BeMgCd<sub>2</sub>Te<sub>4</sub> (space group #111), -0.8% biaxial strain in the (001) plane; PET-OMAD-S (machine-learned potential); average volume per atom 30.4 Å^3/atom